Simulation summary

## Ge:P (Fd-3m, 3.12 at.% substitutional, N_P = 1.4×10²¹ cm⁻³), periodic dopants in the neutral charge state, undoped r2SCAN lattice vectors, spin-orbit effects omitted, bottom of the conduction band taken at L
r2SCAN meta-GGA results
remark: the same calculation in HSE06 missed its lab check; the sampled k-points may miss some valleys
m*_e,opt: 0.207 m_e
unscreened plasma frequency: 3.02 eV

## R3m InGaZnO4 with 25% of the Zn atoms replaced by Y (3.1×10²¹ cm⁻³), crystalline, Ga and Zn in distinct layers, ordered neutral dopants, lattice constants fixed at pristine r2SCAN values, SOC neglected
TASK on r2SCAN geometries results
remark: the same calculation in HSE06 missed its lab check
m*_e,opt: 0.649 m_e
unscreened plasma frequency: 2.55 eV

## InGaZnO4 (R3m) with Si on 25% of the Zn sites (3.1×10²¹ cm⁻³), crystal with Ga and Zn in separate layers, periodic array of neutral dopants, at the undoped r2SCAN lattice, no spin-orbit coupling
TASK on r2SCAN geometries results
remark: the same calculation in HSE06 missed its lab check
m*_e,opt: 0.857 m_e
unscreened plasma frequency: 3.14 eV

## Bi-doped Si (Fd-3m, 7.7×10²⁰ cm⁻³, 1.56 at.% substitutional Bi), non-SOC calculation, ordered array of neutral impurities, host at its undoped r2SCAN lattice constants
TASK on r2SCAN geometries results
remark: the same calculation in HSE06 missed its lab check; the mass is rough, as the band is strongly mixed
m*_e,opt: 0.355 m_e
unscreened plasma frequency: 1.73 eV